Simulation summary

According to r2SCAN-L, a bismuth-on-zirconium substitution in PdZrSi in Pnma (on 1 of 8 sublattice sites) has a calculated HOMO-LUMO gap of 0.000 eV.
According to WC, Ga$_3$InPAs$_3$ in R3m has a calculated HOMO-LUMO gap of 0.000 eV.
According to DSH, a neutral bismuth monovacancy in Bi$_2$CuCs$_5$ in R$\bar{3}$m (32-atom simulation cell) has a calculated HOMO-LUMO gap of 0.615 eV, a net spin magnetisation per cell of 1 μ_B and a max. atomic spin moment m$_s$ of 0.064 μ_B.
According to HISS, Sb$_4$Te$_3$ in C2/m has a calculated HOMO-LUMO gap of 0.066 eV.
According to TPSSh, a magnesium-on-tungsten substitution in AlWO$_4$ in C2/m (x_Mg = 25%) (remark: doubtful) has a calculated HOMO-LUMO gap of 0.077 eV.
According to vdW-DF-cx, a bismuth-on-tin substitution (site 1 of 3) in ordered SnS$_{1.6}$Se$_{0.4}$ in P$\bar{3}$m1 (on 1 of 15 sublattice sites) has a calculated HOMO-LUMO gap of 0.000 eV.
At the DFT (LDA) level, Cl substituting for Se (site 4 of 5) in Ga7AlTe3Se5 in P3m1 (20% Cl) shows a calculated HOMO-LUMO gap of 0.000 eV.
At the DFT (r2SCAN) level, a cobalt-on-silicon substitution (site 3 of 3) in HP2-SiS$_2$ in P2$_1$/c (on 1 of 12 sublattice sites) shows a calculated HOMO-LUMO gap of 0.464 eV.
At the DFT (PBEsol) level, Si substituting for Sb (site 3 of 3) in Ga6PAs2Sb3 in P1 (1 in 6) shows a calculated HOMO-LUMO gap of 0.000 eV.
At the DFT (r2SCAN) level, a lead-on-gallium substitution in Ga$_4$NPAs$_2$ in I$\bar{4}$2m (on 1 of 16 sublattice sites) shows a calculated HOMO-LUMO gap of 0.000 eV.
At the hybrid DFT (HSE06) level, Zn$_3$Hg$_{12}$Cd$_6$Te$_{19}$I$_2$ in Cm (short dopant–dopant distance) shows a calculated HOMO-LUMO gap of 0.000 eV.
According to DFT (LDA), a selenium-on-arsenic substitution (site 2 of 3) in ordered InAs$_{0.875}$Sb$_{0.125}$ in R3 (on 1 of 14 sublattice sites) has a calculated HOMO-LUMO gap of 0.000 eV.
According to DFT (PBEsol), cobalt on a lattice site in Si-III (on 1 of 64 sublattice sites) has a calculated HOMO-LUMO gap of 0.000 eV.
At the HISS level, neutral gallium on the arsenic site (site 2 of 3) in ordered GaP$_{0.375}$As$_{0.625}$ in P2 (32-atom simulation cell) shows a calculated HOMO-LUMO gap of 0.000 eV.
According to hybrid DFT (HSE06), neutral phosphorus on the aluminum site (next to 1 As and 3 P) in Al$_3$Ga$_3$P$_5$As in P2 (24-atom simulation cell) has a calculated HOMO-LUMO gap of 0.000 eV.
At the hybrid DFT (HSE06) level, Al$_2$In$_6$As$_7$Sb in P3m1 shows a calculated HOMO-LUMO gap of 0.016 eV.